Compound; Space group; System; Theory; Remark; E_form [eV]
GaAlS3; R32, #155; neutral Al monovacancy, relative to the pure elements, supercell of 70 atoms; PBEsol; doubtful; 6.1
TiPtS2Se2; Pm, #6; neutral S monovacancy (next to 1 Pt and 2 Ti), relative to the pure elements, supercell of 24 atoms; MS-PBEl; doubtful: it includes the strain energy of another functional's geometry; 1.2
Sn3PtS5Te3; Cm, #8; neutral Sn monovacancy (site 3 of 3), relative to the pure elements, supercell of 24 atoms; rVV10; -; 1.4
HfNb3WC5; R3m; neutral C vacancy (site 4 of 5), 40-atom cell, from the pure elements; SevenNet-l3i5 (machine-learned potential); -; -0.4
TiPd5Si; P4/mmm; neutral Pd interstitial, 28-atom cell, from the pure elements; PBEsol; -; 1.3
ThPdPb; F-43m, #216; neutral Th monovacancy, relative to the pure elements, supercell of 24 atoms; HSE06; doubtful: it includes the strain energy of another functional's geometry; 5.4
InGa3Al4P8; R3m, #160; neutral antisite Ga on the Al sublattice (site 1 of 4), relative to the pure elements, supercell of 48 atoms; r²SCAN+rVV10; -; 0.5
ordered Sn0.4375Si0.5625; Cm, #8; neutral Si monovacancy (site 4 of 9), silicon-rich, 48 atoms/cell; SOGGA11; doubtful: it includes the strain energy of another functional's geometry; -0.9
Ga6Ge5; R-3c; neutral Ge vacancy (6-fold site), 44-atom cell, Ga-rich; GAM; doubtful: it includes the strain energy of another functional's geometry; 1.0
LaZrGe; P4/nmm, #129; neutral Zr monovacancy, relative to the pure elements, supercell of 24 atoms; SCAN+rVV10; doubtful: it includes the strain energy of another functional's geometry; 1.8
Pd3Tl2S2; R-3m, #166; neutral antisite S on the Tl sublattice (6-fold site), relative to the pure elements, supercell of 28 atoms; PET-OMAD-S (machine-learned potential); -; 1.3
Y3PO3; P-1, #2; neutral O self-interstitial, relative to the pure elements, supercell of 28 atoms; SCAN; doubtful: it includes the strain energy of another functional's geometry; -3.2
Sc3Pd12Sn; P4/mmm, #123; neutral Sc monovacancy (site 2 of 2), relative to the pure elements, supercell of 32 atoms; r²SCAN+D3(BJ)-ATM; -; 5.3
K2NaAg3C6N6; P-31m; neutral Na-on-Ag antisite, 36-atom cell, from the pure elements; r2SCAN; -; -1.2
Cu2Bi5O12; C2/m; neutral Bi vacancy (site 2 of 3), 38-atom cell, from the pure elements; MACE-MPA-0 (machine-learned potential); -; 4.9
WMo3S6Se2; Imm2, #44; neutral H interstitial defect, relative to the pure elements, supercell of 24 atoms; r²SCAN+D3(BJ); -; 1.4